Simulation summary

| Crystal | Space group | Case | Method | Result |
|---|---|---|---|---|
| GdMnHf16C9N36 | P3 | - | r²SCAN | volume 12 Å³/atom |
| Ba2YCu2Si2 | R-3m | - | rev-vdW-DF2 | volume 28 Å³/atom |
| Ba2O3 | I41/amd | - | HSEsol | net moment 0.0 μB/atom |
| HgBeF4 | I41/a | - | derived from HSE06, and from the study of self-trapping (r2SCAN, with the carrier's self-interaction removed), with any spin-orbit correction | computed band gap, with any spin-orbit shift, less the depth of the self-trapped hole's level 1.19 eV |
| Tl8Ru8O27 | P-4m2 | neutral O vacancy, O-rich | r²SCAN | defect formation energy 0.8 eV |
| Hf9C4N6 | C2/c | - | r²SCAN | bulk modulus 241 GPa |
| Re5WSc3 | P63/mcm | (10-11) facet | r²SCAN | surface energy 3.0 J/m2 |
| antiperovskite SnSr3O | Pm-3m | hydrogen interstitial | the study of a defect (r2SCAN+rVV10, against HSE06's band edges) | defect's formation energy in mid-gap, under the growth that favours it 1.20 eV |
| Ca12Ga8Al3Si12AsN36 | P1 | (101) surface | r²SCAN | surface energy 1.8 J/m2 |
| GaHf5Ge3 | P63/mcm | (10-10) facet, same facet, different termination | r²SCAN | surface energy 1.8 J/m2 |
| TiScN2 | I41/amd | neutral nitrogen vacancy | r²SCAN | change of the net moment by a vacancy 0.00 μB |
| Mn3O8Te2 | C2 | - | r2SCAN+rVV10 | exfoliation energy 34.9 meV/Å²; exfoliation energy without the dispersion term 17.0 meV/Å² |
| KB5C | P4mm | - | r²SCAN | electronic permittivity by r2SCAN 5.74 |
| ZnMgSi2P4 | I-4 | - | r²SCAN | density 2.82 g/cm³; energy above competing phases 16 meV/atom; cohesive energy 3.71 eV/atom |
| Ir2RuTi2GeSi | I212121 | (102) facet | r²SCAN | surface energy 2.1 J/m2 |
| Nb2Hf2C3As | P63/mmc | rich: C | r²SCAN | surface energy of the lowest termination of the easiest face at the C-rich limit 1.00 J/m²; work function of the lowest termination of the easiest face at the C-rich limit 5.51 eV |